DFT results

When HfZr7Si8 in C2 is calculated with DFT (PBE), the average distance between Zr and its 7 nearest neighbours is 2.795 Å and the average distance between Hf and its 7 nearest neighbours is 2.788 Å.